Calculated properties

When BaCa3TiN4 in I4_1/a, tetragonal is calculated with r2SCAN with independent particles and HSE06's gap, the absorption coefficient at 589 nm is 0.00 per μm. We ran r2SCAN+rVV10 with independent particles and HSE06's gap on layered monoclinic germanium disulfide and found that its absorption coefficient at 589 nm is 0.00 per μm. When NbOF2 in C2, monoclinic (gap: HSE06, wavelength: 589, thickness: 500) is calculated with r2SCAN with independent particles and HSE06's gap, the absorption coefficient at 589 nm is 0.65 per μm, the photovoltaic efficiency limit for an absorber thickness of 500 nm is 18.0 % and the high-frequency dielectric constant ε∞ in the independent-particle approximation is 4.48. When VBO4 in I4_1/amd, tetragonal is calculated with an independent-particle absorption spectrum (r2SCAN, shifted to HSE06's gap), the absorption coefficient at 589 nm is 0.00 per μm, the birefringence at a wavelength of 589 nm is 0.010 and the computed energy of the absorption threshold above the fundamental gap is 0.21 eV. We ran r2SCAN with independent particles and HSE06's gap on AgTcO2F4 in P-42_1m, tetragonal (gap: HSE06, wavelength: 589, thickness: 500) and found that its absorption coefficient at 589 nm is 0.97 per μm, its photovoltaic efficiency limit for an absorber thickness of 500 nm is 13.5 % and its high-frequency dielectric constant ε∞ in the independent-particle approximation is 3.83.